Computed values

We ran ωB97X-D3(BJ) on the transition state of the gas-phase ligand exchange TaH3Cp2 + AlCl3 → TaH2Cp2Cl + AlHCl2 (singlet pathway) and found that its Al-H distance (forming bond) is 1.60 angstrom and its MBO of the forming Al–H bond is 0.61.